Calculations on MoH2(EtCp)2 adsorbed on Mo(110) precovered with 9.1 H per nm² (1.75 nm² cell) with rev-vdW-DF2 (remark: this method missed its lab check on clean surfaces; an adsorbate's ring lies on the surface, and has nearly left its metal) yield an adsorption energy (negative if bound) of -4.39 eV.

With RPBE//rev-vdW-DF2, we obtain for SiCl4 adsorbed on Si-terminated tetragonal WSi2(112) precovered with 6.4 Br per nm² (1.24 nm² cell) (remark: the same calculation in rev-vdW-DF2 missed its lab check on clean surfaces; the surface itself rearranges; the layer rearranges into a lower form than its reference; the layer has a lower arrangement that the search missed) an adsorption energy (negative if bound) of 0.14 eV and a change in adsorption energy from the clean surface (positive if weaker) of -0.09 eV.

With r2SCAN+rVV10//rev-vdW-DF2, we obtain for RhF₆* on C₂H₅-precovered Rh(111), 5.0 C₂H₅ nm⁻² (surface cell area 1.01 nm²) (remark: the same calculation in rev-vdW-DF2 missed its lab check on clean surfaces; the energy of spin polarization is rev-vdW-DF2's; the slab's lower magnetic state isn't used) an adsorption energy (negative if bound) of -5.60 eV and a change in adsorption energy from the clean surface (positive if weaker) of -0.87 eV.

Calculations on adsorbed CF on the distorted bare c-TaN(100) surface (molecularly adsorbed at 0.65 per nm²) with r2SCAN+rVV10 (remark: this method missed its lab check; distant slab atoms move, so it may depend on the cell's size; the thin slab distorts; the surface is metastable, as it has a lower form; at best metastable, as a reacted form is lower in r2SCAN+rVV10) yield an adsorption energy (negative if bound) of -4.03 eV.

With r2SCAN+rVV10//rev-vdW-DF2, we obtain for the I adatom on O-precovered, Si-terminated NbSi₂(101̄2) (11.7 O/nm²) (surface cell area 1.53 nm²) (remark: the same calculation in rev-vdW-DF2 missed its lab check on clean surfaces; the surface itself rearranges; the layer rearranges into a higher form than its reference, and a lower one may exist; the layer has a lower arrangement that the search missed; may include a further rebuilding of the surface) an adsorption energy (negative if bound) of -2.07 eV and a change in adsorption energy from the clean surface (positive if weaker) of 0.82 eV.

Calculations on MoCl₅ adsorbed on the Cl-precovered (4.8 nm⁻²), Si-terminated (112) surface of tetragonal MoSi₂ (surface cell area 1.24 nm²) with rev-vdW-DF2 (remark: this method missed its lab check on clean surfaces; the surface itself rearranges; the layer rearranges into a higher form than its reference, and a lower one may exist; it may split as it lands) yield an adsorption energy (negative if bound) of -1.31 eV.

Calculations on ZrCl4 adsorbed on bare α-Al2O3(1-102) (coverage 0.82 per nm², intact) with r2SCAN+rVV10 (remark: not checked against measurements) yield an adsorption energy (negative if bound) of -3.65 eV.

With HSE06-D3//r2SCAN+rVV10, we obtain for Si(OEt)4 adsorbed on a free monolayer of MoS2, with one top S in 16 missing (molecularly adsorbed at 0.72 per nm²) (remark: not checked against measurements) an adsorption energy (negative if bound) of -1.06 eV.

With ωB97M-V//r2SCAN+rVV10, we obtain for BCl3 adsorbed on hydroxylated monoclinic ZrO2(001), with 7.5 bridging OH per nm² (coverage 0.93 per nm², intact) (remark: not checked against measurements) an adsorption energy (negative if bound) of -2.08 eV.

With RPBE//rev-vdW-DF2, we obtain for N2H4 adsorbed on Ru(10-15) precovered with 8.9 NH per nm² (1.35 nm² cell) (remark: the same calculation in rev-vdW-DF2 missed its lab check on clean surfaces) an adsorption energy (negative if bound) of -0.02 eV and a change in adsorption energy from the clean surface (positive if weaker) of 1.17 eV.

Calculations on atomic Cl adsorbed on Ni-terminated δ-Ni₂Si(100) (axes b < a < c) precovered with 5.7 SiCl per nm² (surface cell area 1.05 nm²) with optB88-vdW//rev-vdW-DF2 (remark: the same calculation in rev-vdW-DF2 missed its lab check on clean surfaces; the layer rearranges into a higher form than its reference, and a lower one may exist) yield an adsorption energy (negative if bound) of -3.15 eV and a change in adsorption energy from the clean surface (positive if weaker) of 0.35 eV.

With RPBE//rev-vdW-DF2, we obtain for SiH₄ on the Si-terminated (111) surface of NiSi₂ precovered with 15.6 Ni/nm² (surface cell area 1.15 nm²) (remark: the same calculation in rev-vdW-DF2 missed its lab check on clean surfaces) an adsorption energy (negative if bound) of -0.92 eV.